Calculated properties

TiW₂TaC₄ (C2/m) was studied in MACE-MPA-0 (machine-learned potential), where its lowest zone-center optical phonon frequency (negative if imaginary) equals 47.31 1/cm. TiNbMn₄ (F4̄3m) was studied in MACE-MPA-0 (machine-learned potential), where its lowest zone-center optical phonon frequency (negative if imaginary) equals 98.23 1/cm. Within PET-OMat-S (machine-learned potential), Co2Ag2Cu3 (I4mm) is found to have a lowest zone-center optical phonon frequency (negative if imaginary) of 62.15 1/cm. Within GGA-PBEsol, Sr2GaTaO6 (I4/m) is found to have a lowest zone-center optical phonon frequency (negative if imaginary) of 13.05 1/cm, a one-third of the trace of the high-frequency dielectric tensor of 4.561, a directionally averaged long-wavelength refractive index of 2.136 and an extraordinary minus ordinary refractive index of 0.015. Ti₄SiC₅ (R3m) was studied in GFN1-xTB (tight binding) (remark: doubtful: it relaxed to a cell whose proportions differ from the given one's by over 8%), where its lowest zone-center optical phonon frequency (negative if imaginary) equals 12.94 1/cm. RaIrPdSe₆ (P6̄m2) was studied in PET-MAD-S 1.6 (machine-learned potential) (remark: doubtful: it relaxed to a cell whose proportions differ from the given one's by over 8%), where its lowest zone-center optical phonon frequency (negative if imaginary) equals -49.12 1/cm. Within PET-OMat-S (machine-learned potential), CuGaSnSe₄ (Imma) is found to have a lowest zone-center optical phonon frequency (negative if imaginary) of 44.85 1/cm. NbCu₂Al (P4/mmm) was studied in AM05, where its lowest zone-center optical phonon frequency (negative if imaginary) equals 152.3 1/cm. Within SevenNet-0 (machine-learned potential), Co2CuSn (Fm-3m) is found to have a lowest zone-center optical phonon frequency (negative if imaginary) of 134.0 1/cm. MnRh₂In (P4/mmm) was studied in GGA-PBEsol, where its lowest zone-center optical phonon frequency (negative if imaginary) equals 130.1 1/cm. Within MACE-MPA-0 (machine-learned potential), Hf₂Zr₂TiO₁₀ (R3m) is found to have a lowest zone-center optical phonon frequency (negative if imaginary) of -100.6 1/cm. Within PET-OMAD-S+D3(BJ) (machine-learned potential), Hf₃ZrS₅Se₃ (P3m1) is found to have a lowest zone-center optical phonon frequency (negative if imaginary) of 23.17 1/cm. Within r2SCAN+rVV10, C₁₂O₁₂Ru₄S₄ (I4̄3m) (at 1.5 GPa) is found to have a lowest zone-center optical phonon frequency (negative if imaginary) of 79.04 1/cm. Within MEAM (force field), NiFeCo₆ (Cmmm) is found to have a lowest zone-center optical phonon frequency (negative if imaginary) of 149.2 1/cm. Ba₂ScNbO₆ (Amm2) (-4.5% biaxial strain in the (010) plane, other dimensions held) was studied in GGA-PBEsol, where its lowest zone-center optical phonon frequency (negative if imaginary) equals 96.68 1/cm. Pd₈Si₂Bi (C2/m) was studied in SevenNet-0 (machine-learned potential) (remark: doubtful: it relaxed to a cell whose proportions differ from the given one's by over 8%), where its lowest zone-center optical phonon frequency (negative if imaginary) equals 52.75 1/cm. Within SevenNet-l3i5 (machine-learned potential), Ba2InO4 (I4/mmm) is found to have a lowest zone-center optical phonon frequency (negative if imaginary) of 64.92 1/cm. PdLi₄ (Immm) was studied in GGA-PBEsol, where its lowest zone-center optical phonon frequency (negative if imaginary) equals 92.39 1/cm. Within SevenNet-0 (machine-learned potential), TiTaMn₄ (F4̄3m) is found to have a lowest zone-center optical phonon frequency (negative if imaginary) of 75.56 1/cm. Within PET-OMat-S (machine-learned potential), Ca₂Ni₄AgSb₃ (P4̄m2) is found to have a lowest zone-center optical phonon frequency (negative if imaginary) of 19.89 1/cm. Within PET-MAD-S 1.6 (machine-learned potential), Mg₄Sb₂S (I4/mmm) is found to have a lowest zone-center optical phonon frequency (negative if imaginary) of -133.8 1/cm. Within SevenNet-l3i5 (machine-learned potential), W2TiTa2C5 (R3m) is found to have a lowest zone-center optical phonon frequency (negative if imaginary) of 54.34 1/cm. Within PET-OMAD-S (machine-learned potential), Mg₂Pb₅S₅Se₂ (R3m) is found to have a lowest zone-center optical phonon frequency (negative if imaginary) of 27.15 1/cm. MoNi₇ (Fm3̄m) was studied in MACE-MPA-0 (machine-learned potential), where its lowest zone-center optical phonon frequency (negative if imaginary) equals 94.16 1/cm. CoPS (Pca2₁) was studied in PET-OMat-S (machine-learned potential), where its lowest zone-center optical phonon frequency (negative if imaginary) equals 175.1 1/cm. ScNi3B2 (P6/mmm) was studied in GGA-PBEsol, where its lowest zone-center optical phonon frequency (negative if imaginary) equals 153.5 1/cm. ZrSn3S4Te4 (C2) was studied in MACE-MPA-0 (machine-learned potential), where its lowest zone-center optical phonon frequency (negative if imaginary) equals 37.00 1/cm. Within HSE, HfIrPd (Cmcm) is found to have a lowest zone-center optical phonon frequency (negative if imaginary) of 28.08 1/cm. Within GGA-PBEsol, Mn2O3 (R-3) (-3% biaxial strain in the (0001) plane) is found to have a lowest zone-center optical phonon frequency (negative if imaginary) of 29.15 1/cm. 1T-HfSe₂ was studied in r2SCAN+D3(BJ), where its lowest zone-center optical phonon frequency (negative if imaginary) equals 106.6 1/cm. Within MACE-MPA-0 (machine-learned potential), SnGaSiN₃ (Cc) is found to have a lowest zone-center optical phonon frequency (negative if imaginary) of 77.02 1/cm. K₂NiCoH₆ (P3̄m1) was studied in GGA-PBEsol, where its lowest zone-center optical phonon frequency (negative if imaginary) equals 66.33 1/cm.